When a neutral W monovacancy in hexagonal WVS2Se2 [P-6m2] (24-atom simulation cell) is calculated with PBE+D3(BJ) (remark: doubtful: the average over energy may be far from the value at the Fermi level itself, and can even change the other way), the density of states N(E) averaged over approximately EF ± 0.4 eV is 0.598 states/eV per atom. We ran DFT-PBEsol on Fe2Co3Ni3 [P-4m2] and found that its density of states N(E) averaged over approximately EF ± 0.4 eV is 0.890 states/eV per atom, its electron spin polarization in an energy window around EF is -43.16 % and its largest atomic spin magnetic moment is 2.680 μ_B. We ran DFT-PBEsol on a neutral B interstitial defect in monoclinic Ti4NbN5 [C2/m] (30-atom simulation cell) and found that its density of states N(E) averaged over approximately EF ± 0.4 eV is 0.390 states/eV per atom. We ran WC on a neutral Au monovacancy in half-Heusler YAuPb (24-atom simulation cell) and found that its density of states N(E) averaged over approximately EF ± 0.4 eV is 0.225 states/eV per atom. When rhombohedral AgAl [R-3m] is calculated with r2SCAN+D4, the density of states N(E) averaged over approximately EF ± 0.4 eV is 0.314 states/eV per atom. We ran revPBE on trigonal Hf2ZrCN2 [P-3m1] and found that its density of states N(E) averaged over approximately EF ± 0.4 eV is 0.280 states/eV per atom. We ran DFT-PBE on tetragonal ordered InSb0.5As0.5 [I-42d] and found that its density of states N(E) averaged over approximately EF ± 0.4 eV is 0.443 states/eV per atom. We ran DFT (LDA) on a Sn-on-Mo substitution in hexagonal TiMoN2 [P-6m2] (12.5% Sn doping) and found that its density of states N(E) averaged over approximately EF ± 0.4 eV is 0.492 states/eV per atom. When rhombohedral Rh5PtB6 [R32] is calculated with RPBE, the density of states N(E) averaged over approximately EF ± 0.4 eV is 0.233 states/eV per atom. When rock-salt columbium carbide [Fm-3m] is calculated with DFT-PBE (remark: doubtful), the density of states N(E) averaged over approximately EF ± 0.4 eV is 0.387 states/eV per atom. We ran TPSS on an O-on-N substitution (next to 2 Ti and 4 Zr) in orthorhombic Zr4TiCN4 [Immm] (25% O doping) and found that its density of states N(E) averaged over approximately EF ± 0.4 eV is 0.407 states/eV per atom. We ran GFN1-xTB (tight binding) on a B-on-C substitution (site 2 of 2) in monoclinic Si3CGe2 [Cm] (1 out of 6) and found that its density of states N(E) averaged over approximately EF ± 0.4 eV is 0.116 states/eV per atom. When Ge4SnC3 [P3m1] is calculated with DFT-PBEsol, the density of states N(E) averaged over approximately EF ± 0.4 eV is 0.160 states/eV per atom. We ran DFT-PBE on a neutral W vacancy in WMoSi4 [Cmmm] (48-atom cell) and found that its density of states N(E) averaged over approximately EF ± 0.4 eV is 0.095 states/eV per atom. We ran SCAN on tetragonal LuFeNiB2C [I-4m2] (remark: doubtful) and found that its density of states N(E) averaged over approximately EF ± 0.4 eV is 0.334 states/eV per atom and its electron spin polarization in an energy window around EF is -47.57 %. We ran vdW-DF-C09 on a S-on-P substitution in hexagonal tungsten monophosphide [P-6m2] (12.5% S doping) and found that its density of states N(E) averaged over approximately EF ± 0.4 eV is 0.382 states/eV per atom. We ran DFT-PBEsol on trigonal CoPtNi [P3m1] and found that its density of states N(E) averaged over approximately EF ± 0.4 eV is 1.190 states/eV per atom, its electron spin polarization in an energy window around EF is -63.82 % and its largest atomic spin magnetic moment is 1.820 μ_B. We ran PW91 on β-MoGe2 [I4/mmm] and found that its density of states N(E) averaged over approximately EF ± 0.4 eV is 0.270 states/eV per atom. When tetragonal Hf6ZrInN8 [I4/mmm] is calculated with DFT-PBEsol, the density of states N(E) averaged over approximately EF ± 0.4 eV is 0.302 states/eV per atom. When Li substituting for Ag in Ag [Fm-3m] (3.7% Li) is calculated with DFT-PBE (remark: doubtful), the density of states N(E) averaged over approximately EF ± 0.4 eV is 0.294 states/eV per atom. We ran vdW-DF-cx on In substituting for Si (site 1 of 7) in SnSi7 [P3m1] (1 in 28) and found that its density of states N(E) averaged over approximately EF ± 0.4 eV is 0.116 states/eV per atom. When a neutral N monovacancy in rhombohedral HfTaCN [R3m] (28-atom simulation cell) is calculated with DFT-r2SCAN, the density of states N(E) averaged over approximately EF ± 0.4 eV is 0.305 states/eV per atom. When W3MoSi8 [Cmmm] is calculated with PW91, the density of states N(E) averaged over approximately EF ± 0.4 eV is 0.134 states/eV per atom. When a neutral Al monovacancy (next to 8 Al, 2 Ta, 1 Ti and 1 W) in orthorhombic TiWTa4Al18 [Cmmm] (48-atom simulation cell) is calculated with DFT-PBEsol, the density of states N(E) averaged over approximately EF ± 0.4 eV is 0.281 states/eV per atom. When a Ga-on-In substitution in cubic LiIn3 [Pm-3m] (1 out of 24) is calculated with DFT-PBEsol, the density of states N(E) averaged over approximately EF ± 0.4 eV is 0.355 states/eV per atom. We ran DFT-r2SCAN on trigonal ZrTa5C6 [P-3m1] and found that its density of states N(E) averaged over approximately EF ± 0.4 eV is 0.293 states/eV per atom. We ran DFT-r2SCAN on a neutral Zr vacancy in rock-salt ZrN [Fm-3m] (32-atom cell) and found that its density of states N(E) averaged over approximately EF ± 0.4 eV is 0.310 states/eV per atom. We ran AM05 on tetragonal ThNi2Ge2 [I4/mmm] (at a (001) biaxial strain of +0.75%, indices referred to the ordered structure's axes) and found that its density of states N(E) averaged over approximately EF ± 0.4 eV is 0.635 states/eV per atom. We ran LAK on a P-on-C substitution (next to 3 Nb and 3 Zr) in rhombohedral ZrNb3C4 [R-3m] (6.25% P doping) and found that its density of states N(E) averaged over approximately EF ± 0.4 eV is 0.289 states/eV per atom. We ran PBE+D3(BJ) on neutral Ge on the Sn site in monoclinic ordered Sn0.5Ge0.5Se2 [P2/m] (+1.5% biaxial strain in the (100) plane (hexagonal {0001}), 24-atom supercell) and found that its density of states N(E) averaged over approximately EF ± 0.4 eV is 0.290 states/eV per atom. We ran DFT-r2SCAN on substitutional Ga in gray tin (elemental tin) (1 out of 32) (remark: doubtful) and found that its density of states N(E) averaged over approximately EF ± 0.4 eV is 0.140 states/eV per atom. We ran DFT-PBEsol on a neutral N interstitial defect in CrB-type nickel monoboride (24-atom simulation cell) and found that its density of states N(E) averaged over approximately EF ± 0.4 eV is 0.351 states/eV per atom.